First-principles data

Calculations on a neutral Te antisite on the Se site (Te_Se) (site 2 of 5) in ordered CdSe0.875Te0.125 [No. 6] (32-atom supercell, referenced to the pure elements) with PET-MAD-S 1.6 (machine-learned potential) yield a ΔE_f of 0.42 eV.
Calculations on a neutral Ga interstitial in Ti3GaC [Cmmm] (30-atom cell, from the pure elements) with r2SCAN yield a ΔE_f of 1.29 eV.
With r²SCAN+rVV10+SOC, we obtain for a neutral Cu-site vacancy (V_Cu) (13-fold site) in ordered Hf0.5Ti1.5Cu [No. 99] (24-atom supercell, referenced to the pure elements) a ΔE_f of 1.51 eV.
Calculations on a neutral K-site vacancy (V_K) in Ba1 K2 O9 Ta3 [No. 164] (30-atom supercell, referenced to the pure elements) with r2SCAN yield a ΔE_f of 1.82 eV.
With LDA, we obtain for a neutral Se-site vacancy (V_Se) (next to 1 Pt and 2 Sn) in a sheet of Pt1 S4 Se2 Sn2 (27-atom supercell, referenced to the pure elements) (remark: doubtful: it includes the strain energy of another functional's geometry) a ΔE_f of 1.70 eV.
With BEEF-vdW, we obtain for a neutral Mg-site vacancy (V_Mg) (site 2 of 3) in Mg5 Y3 [No. 65] (32-atom simulation cell, Y-rich chemical potentials) (remark: doubtful: it includes the strain energy of another functional's geometry) a ΔE_f of 1.30 eV.
Calculations on a neutral Sc-on-Hf antisite in MgSc2Hf [R-3m] (36-atom cell, from the pure elements) with r²SCAN+rVV10 yield a ΔE_f of 0.00 eV.
Calculations on a neutral Mg-site vacancy (V_Mg) in Ge2 Mg1 Sc2 [No. 127] (30-atom supercell, referenced to the pure elements) with HSE06 (remark: doubtful: it includes the strain energy of another functional's geometry) yield a ΔE_f of 2.01 eV.
Calculations on a neutral Zr antisite on the Au site (Zr_Au) (next to 5 Au and 5 Zr) in Au3 Pd1 Zr2 [No. 99] (24-atom supercell, referenced to the pure elements) with SevenNet-0 (machine-learned potential) yield a ΔE_f of 1.09 eV.
With AM05, we obtain for a neutral H interstitial in MgAg14Al [Amm2] (32-atom cell, from the pure elements) (remark: doubtful: it includes the strain energy of another functional's geometry) a ΔE_f of 0.40 eV.
Calculations on a neutral Ga-site vacancy (V_Ga) (site 1 of 2) in Ga2 Mn1 Ni1 Rh4 [No. 123] (32-atom supercell, referenced to the pure elements) with PBEsol yield a ΔE_f of 3.59 eV.
With r²SCAN+D3(BJ)-ATM, we obtain for a neutral Zr-site vacancy (V_Zr) in Hf3 Sc1 Zr2 [No. 189] (48-atom supercell, referenced to the pure elements) a ΔE_f of 2.84 eV.
With HSE06, we obtain for a neutral Co interstitial in Sc3CoIn2 [P4/mmm] (24-atom cell, from the pure elements) (remark: doubtful: it includes the strain energy of another functional's geometry) a ΔE_f of 1.96 eV.
Calculations on a neutral W-site vacancy (v_W) in C5 Ta2 V1 W2 [No. 139] (50-atom supercell, referenced to the pure elements) with PBEsol yield a ΔE_f of 1.76 eV.
Calculations on a neutral Hf antisite on the Te site (Hf_Te) in Hf6 Pt1 Te2 [No. 157] (27-atom supercell, referenced to the pure elements) with r2SCAN yield a ΔE_f of 2.32 eV.
Calculations on neutral interstitial Cu (Cu_i) in As2 In4 P1 Sb1 [No. 1] (32-atom supercell, referenced to the pure elements) with r2SCAN (remark: doubtful) yield a ΔE_f of 1.60 eV.
Calculations on a neutral Ti-site vacancy (V_Ti) (next to 7 Rh and 1 Ti) in Rh3 Ti4 [No. 148] (28-atom simulation cell, Rh-rich chemical potentials) with PET-MAD-S 1.6 (machine-learned potential) yield a ΔE_f of 0.47 eV.
With PET-OMAD-S (machine-learned potential), we obtain for neutral interstitial H (H_i) in Cd1 Hg5 S1 Te5 [No. 8] (36-atom supercell, referenced to the pure elements) a ΔE_f of 0.11 eV.
With r²SCAN+D3(BJ), we obtain for a neutral Ga antisite on the Al site (Ga_Al) in Al1 Ga2 N3 [No. 20] (48-atom supercell, referenced to the pure elements) a ΔE_f of 1.93 eV.
With AM05, we obtain for a neutral Zn-site vacancy (V_Zn) (3-fold site) in Ba3 Si4 Zn4 [No. 71] (33-atom supercell, referenced to the pure elements) (remark: doubtful: it includes the strain energy of another functional's geometry) a ΔE_f of 1.17 eV.
Calculations on a neutral Sr-on-Al antisite in SrLa2AlO [P4/mmm] (30-atom cell, from the pure elements) with r²SCAN+SOC (remark: doubtful: it includes the strain energy of another functional's geometry) yield a ΔE_f of 3.34 eV.
With BEEF-vdW, we obtain for a neutral La self-interstitial (La_i) in Ge4 La2 Rh1 Ru3 [No. 115] (30-atom supercell, referenced to the pure elements) (remark: doubtful: it includes the strain energy of another functional's geometry) a ΔE_f of 5.78 eV.
With r2SCAN, we obtain for a neutral Sr-site vacancy (V_Sr) in As1 Bi1 O5 Sr1 [No. 2] (32-atom supercell, referenced to the pure elements) a ΔE_f of 11.02 eV.
Calculations on a neutral W-site vacancy (v_W) (site 2 of 2) in Mo1 Se8 V1 W2 [No. 25] (24-atom supercell, referenced to the pure elements) with LDA (remark: doubtful: it includes the strain energy of another functional's geometry) yield a ΔE_f of 4.98 eV.